{"formula": "tetragonal Ir2LaZn2", "sg": "P4/mmm", "case": "V_{Zn}^{0}, zinc-rich environment", "xc": "r2SCAN meta-GGA", "formation energy [eV]": 1.97}
{"formula": "tetragonal Ba2S6U", "sg": "P42/nmc", "case": "V_{Ba}^{0}, barium-rich environment", "xc": "r2SCAN+rVV10", "formation energy [eV]": 5.50}
{"formula": "monoclinic NiSc3Si3", "sg": "C2/m", "case": "V_{Sc}^{0}, under Sc-rich conditions, 4i site with fractional coordinates 0.24, 0, 0.23", "xc": "r2SCAN meta-GGA", "formation energy [eV]": 3.41}
{"formula": "orthorhombic ordered Ga0.25Al0.75N", "sg": "Pmn21", "case": "V_{Al}^{0}, Wyckoff position 2a at (0, 0.83, 0.5), Al-rich limit", "xc": "r2SCAN meta-GGA", "formation energy [eV]": 9.54}
{"formula": "tetragonal AsBaFMn", "sg": "P4/nmm", "case": "V_{F}^{0}, fluorine-rich environment", "xc": "r2SCAN meta-GGA", "formation energy [eV]": 6.49}
{"formula": "cubic ordered Mg0.75Zn0.25S", "sg": "P-43m", "case": "V_{Zn}^{0}, zinc-rich environment", "xc": "r2SCAN meta-GGA", "formation energy [eV]": 5.32}
{"formula": "trigonal As4Cd2Cu2Sr3", "sg": "P-3m1", "case": "V_{Cu}^{0}, copper-rich environment", "xc": "r2SCAN meta-GGA", "formation energy [eV]": -0.08}
{"formula": "tetragonal CaRh2Si2", "sg": "I4/mmm", "case": "V_{Rh}^{0}, rhodium-rich environment", "xc": "r2SCAN meta-GGA", "formation energy [eV]": 3.14}
{"formula": "BaSb2O4", "sg": "C2/m", "case": "neutral O vacancy, site 4i at 0.4 0 0.29, O-rich", "xc": "r2SCAN+rVV10", "formation energy [eV]": 4.18}
{"formula": "rhombohedral As3Hf2NaO12", "sg": "R-3c", "case": "V_{As}^{0}, arsenic-rich environment", "xc": "r2SCAN meta-GGA", "formation energy [eV]": 9.57}
{"formula": "orthorhombic GdHf2LaO7", "sg": "Imma", "case": "V_{O}^{0}, 4e site (0, 0.25, 0.83), under O-rich conditions", "xc": "r2SCAN meta-GGA", "formation energy [eV]": 6.26}
{"formula": "cubic CaPtSi", "sg": "P213", "case": "V_{Ca}^{0}, calcium-rich environment", "xc": "r2SCAN meta-GGA", "formation energy [eV]": 3.42}
{"formula": "tetragonal AlGa2Zn9", "sg": "P4/mmm", "case": "V_{Al}^{0}, aluminum-rich environment", "xc": "r2SCAN meta-GGA", "formation energy [eV]": 0.46}
{"formula": "tetragonal BiCuOTe (bismuth copper oxytelluride)", "sg": "P4/nmm", "case": "V_{Te}^{0}, tellurium-rich environment", "xc": "r2SCAN meta-GGA", "formation energy [eV]": 1.99}
{"formula": "orthorhombic EuH4Mg", "sg": "Cmc21", "case": "V_{H}^{0}, Wyckoff position 4a at (0, 0.07, 0.6), H-rich limit", "xc": "r2SCAN meta-GGA", "formation energy [eV]": 0.96}
{"formula": "orthorhombic AsLaNNi2", "sg": "Cmcm", "case": "V_{La}^{0}, lanthanum-rich environment", "xc": "r2SCAN meta-GGA", "formation energy [eV]": 5.55}